DFT results

When AgIn₂Mg (space group P4/mmm) (spin-orbit: if heavy) is calculated with isotropic Eliashberg theory in r2SCAN, the r2SCAN-based isotropic Migdal–Eliashberg critical temperature corrected for spin-orbit interaction where applicable is 0.9 K.
We ran isotropic Eliashberg theory in r2SCAN on AgLi₅ (space group C2/m) and found that its r2SCAN-based isotropic Migdal–Eliashberg critical temperature corrected for spin-orbit interaction where applicable is 0.5 K.